Within r2SCAN meta-GGA, an O atom (bonded to 3 In; 3.36 Å from the defect) at an O vacancy with one H 3.6 Å away (charge -1; as H on metal; the missing O was bonded to 3 In and 1 Zn; the metals nearest to the vacant site are In at 1.7 Å, In at 2.0 Å, In at 2.3 Å, In at 3.5 Å and In at 3.9 Å) in In-Ga-Zn oxide (amorphous, 10:1:1 metal atomic ratio) (remark: not checked against measurements; a learned potential made the glass; it may ionize in a larger cell; metals trap two of the electrons, and in HSE06 such forms are almost never as stable as charge +1; without the cell's charged background, about 0.2 eV higher per unit of positive charge; with the core hole its sign may differ) is found to have an initial-state O 1s core-level binding energy shift relative to the O average in the defect-free film of -0.28 eV and an initial-state chemical shift of the O 1s XPS binding energy from the same atom's defect-free value of -0.05 eV.

An O atom (bonded to 2 In and 1 Ga; 2.52 Å from the defect) at an O vacancy holding two H (charge +2; as one H on metal and a hydroxyl; the missing O was bonded to 4 In; nearest metals In at 2.1 Å, In at 2.5 Å, In at 2.6 Å, In at 3.1 Å and In at 3.7 Å) in amorphous In-Ga-Zn oxide (In:Ga:Zn = 3:1:1) was studied in r2SCAN meta-GGA (remark: not checked against measurements; a learned potential made the glass; without the cell's charged background, about 0.2 eV higher per unit of positive charge; with the core hole its sign may differ), where its initial-state O 1s core-level binding energy shift relative to the O average in the defect-free film equals 0.03 eV and its initial-state chemical shift of the O 1s XPS binding energy from the same atom's defect-free value equals -0.01 eV.

An O atom (bonded to 2 In, 1 Ga and 1 Zn; 2.86 Å from the defect) at an O vacancy holding one H (charge +1; as H on metal; the missing O was bonded to 3 In and 1 Ga; nearest metals Ga at 1.7 Å, In at 2.4 Å, In at 2.4 Å, In at 2.8 Å and Zn at 3.5 Å) in In-Ga-Zn oxide (amorphous, 5:1:6 metal atomic ratio) was studied in r2SCAN meta-GGA (remark: not checked against measurements; a learned potential made the glass; without the cell's charged background, about 0.2 eV higher per unit of positive charge; with the core hole its sign may differ), where its initial-state O 1s core-level binding energy shift relative to the O average in the defect-free film equals 0.08 eV and its initial-state chemical shift of the O 1s XPS binding energy from the same atom's defect-free value equals -0.09 eV.

An O atom (bonded to 2 In and 1 Ga; to 3 In and 1 Ga without the defect; 2.51 Å from the defect) at an O vacancy holding one H (charge -1; as H on metal; the missing O was bonded to 1 In, 1 Ga and 1 Zn; nearest metals In at 1.9 Å, Ga at 2.0 Å, Zn at 2.4 Å, In at 2.5 Å and Ga at 3.0 Å) in amorphous In-Ga-Zn oxide (In:Ga:Zn = 3:2:1) was studied in r2SCAN meta-GGA (remark: not checked against measurements; a learned potential made the glass; it may ionize in a larger cell; metals trap two of the electrons, and in HSE06 such forms are almost never as stable as charge +1; includes a lasting rearrangement of the glass; without the cell's charged background, about 0.2 eV higher per unit of positive charge; with the core hole its sign may differ), where its initial-state O 1s core-level binding energy shift relative to the O average in the defect-free film equals 0.23 eV and its initial-state chemical shift of the O 1s XPS binding energy from the same atom's defect-free value equals -0.32 eV.

An O atom (bonded to 3 Ga; 2.81 Å from the defect) at interstitial H (charge -1; as a hydroxyl; nearest metals Zn at 2.4 Å, Zn at 2.5 Å, In at 2.6 Å, Ga at 2.9 Å and Ga at 3.3 Å) in In-Ga-Zn oxide (amorphous, 2:3:1 metal atomic ratio) was studied in r2SCAN meta-GGA (remark: not checked against measurements; a learned potential made the glass; metals trap two of the electrons, and in HSE06 such forms are almost never as stable as charge +1; includes a lasting rearrangement of the glass; without the cell's charged background, about 0.2 eV higher per unit of positive charge; with the core hole its sign may differ), where its initial-state O 1s core-level binding energy shift relative to the O average in the defect-free film equals 0.30 eV and its initial-state chemical shift of the O 1s XPS binding energy from the same atom's defect-free value equals 0.01 eV.

An O atom (bonded to 4 Zn; 3.74 Å from the defect) at an O vacancy holding one H (charge +1; as H on metal; the missing O was bonded to 1 In and 3 Zn; nearest metals In at 1.8 Å, Zn at 2.1 Å, Zn at 2.2 Å, Zn at 2.2 Å and In at 3.3 Å) in amorphous In-Zn oxide (In:Zn = 1:3) was studied in r2SCAN meta-GGA (remark: not checked against measurements; a learned potential made the glass; without the cell's charged background, about 0.2 eV higher per unit of positive charge; with the core hole its sign may differ), where its initial-state O 1s core-level binding energy shift relative to the O average in the defect-free film equals 0.09 eV and its initial-state chemical shift of the O 1s XPS binding energy from the same atom's defect-free value equals -0.09 eV.

Within r2SCAN meta-GGA, an O atom (bonded to 3 In and 1 Zn; 3.39 Å from the defect) at an O vacancy with one H 3.3 Å away (charge -1; as H on metal; the missing O was bonded to 3 In and 1 Zn; the metals nearest to the vacant site are In at 1.7 Å, In at 2.1 Å, In at 2.5 Å, In at 2.7 Å and Zn at 3.7 Å) in In-Ga-Zn oxide (amorphous, 3:1:2 metal atomic ratio) (remark: not checked against measurements; a learned potential made the glass; it may ionize in a larger cell; metals trap two of the electrons, and in HSE06 such forms are almost never as stable as charge +1; without the cell's charged background, about 0.2 eV higher per unit of positive charge; with the core hole its sign may differ) is found to have an initial-state O 1s core-level binding energy shift relative to the O average in the defect-free film of -0.49 eV and an initial-state chemical shift of the O 1s XPS binding energy from the same atom's defect-free value of 0.15 eV.

Within r2SCAN meta-GGA, an O atom (neighbours Ga at 1.89 Å (which has 4 O), Ga at 1.95 Å (5 O), Ga at 2.13 Å (5 O), In at 2.64 Å (6 O); 1.8 Å from the defect) at an O vacancy (charge +2; the missing O was bonded to 3 Ga; nearest metals Ga at 1.9 Å, Ga at 1.9 Å, Ga at 2.0 Å, Ga at 3.5 Å and Ga at 3.6 Å) in amorphous In-Ga-O with In:Ga = 1:5 (remark: not checked against measurements; a learned potential made the glass; without the cell's charged background, about 0.2 eV higher per unit of positive charge; with the core hole its sign may differ) is found to have an initial-state O 1s core-level binding energy shift relative to the O average in the defect-free film of 0.66 eV and an initial-state chemical shift of the O 1s XPS binding energy from the same atom's defect-free value of 0.93 eV.